Calculated properties

Calculations on an O atom (neighbours Ga at 1.89 Å (which has 4 O), Ga at 1.94 Å (4 O), Zn at 2.03 Å (4 O), Zn at 2.10 Å (5 O)) in InGaZnO4 in a low-density amorphous state at 5.24 g/cm³ (sample 2, generated by quenching, no defect introduced, smeared by 1 eV, energy axis anchored to the peak position measured for ZnO) with r2SCAN with half a core hole (remark: such values missed their lab check; a learned potential made the glass) yield an O K-edge absorption threshold (taken at a cross-section of 0.25 Mb) of 533.30 eV, a centroid energy of the O K-edge absorption spectrum between 528 and 548 eV of 539.16 eV, an energy of the 1st of 2 peaks in the oxygen K-edge X-ray absorption spectrum of 536.1 eV and an O K-edge absorption peak energy (2nd of 2 peaks) of 545.1 eV.
Calculations on an O atom (neighbours Ga at 1.84 Å (which has 4 O), Ga at 1.88 Å (5 O), In at 2.15 Å (6 O)) in amorphous In-Ga-Zn oxide (In:Ga:Zn = 1:3:2) (defect-free, quenched sample 3, 1 eV broadening, energy scale calibrated to ZnO's measured peak) with LAK with a full core hole on r2SCAN geometries (remark: such values missed their lab check; a learned potential made the glass) yield an O K-edge absorption threshold (taken at a cross-section of 0.25 Mb) of 532.32 eV, a centroid energy of the O K-edge absorption spectrum between 528 and 548 eV of 538.76 eV, an energy of the 1st of 2 peaks in the oxygen K-edge X-ray absorption spectrum of 533.8 eV and an O K-edge absorption peak energy (2nd of 2 peaks) of 538.0 eV.